Computed values

## clean GaN(10$\bar{1}$0), one impact of a neutral 15 eV Ar atom, impacting along the normal, in-plane distances 1.79 Å from the uppermost N and 1.80 Å from Ga 0.3 Å below the top, at 0 K
r2SCAN molecular dynamics results
remark: not checked against measurements; one trajectory, not a mean
KE of reflected Ar: 4.19 eV
E$_{out}$/E$_{in}$ for reflected Ar: 27.9 %
angle between the outgoing direction of the reflected Ar and the surface normal: 12 °
scattering angle of reflected Ar relative to the incident direction: 168 °

## pristine monoclinic HfO$_{2}$($\bar{1}$11), one impact of a neutral 25 eV Ar atom, polar angle 30° from the surface normal, flight line 0.55 Å from Hf 1.2 Å down from the top and 1.68 Å from O 0.6 Å down from the top, slab temperature 0 K
r2SCAN molecular dynamics results
remark: not checked against measurements; one trajectory, not a mean
KE of reflected Ar: 12.18 eV
E$_{out}$/E$_{in}$ for reflected Ar: 48.7 %
angle between the outgoing direction of the reflected Ar and the surface normal: 24 °
scattering angle of reflected Ar relative to the incident direction: 135 °